HSE06 (partly with r²SCAN force constants) + T-matrix and Boltzmann transport predicts that C on O's site in beta-Ga2O3 (space group C2/m) (threefold (two tetrahedral Ga neighbors) O site, charge -1, 1 unpaired electron, no free-carrier scattering, 1e20 defects/cm³) (remark: the same calculation in r2SCAN missed its lab check on dopants that give free carriers; the defect's scattering is probably a little low; leaves out scattering by the defect's spin or reorientation; the longest shear waves are probably too slow) has a mean phonon-defect scattering rate from the force-constant change alone (1 THz) of 0.087 ns⁻¹.